Within DFT (PBE), monoclinic ZrO2 in P21/c is found to have an average Zr-site bond length (7 nearest neighbors) of 2.175 Å.

HfZrO₄ in P2₁, #4 was studied in DFT (PBEsol), where its average Zr-site bond length (7 nearest neighbors) equals 2.151 Å.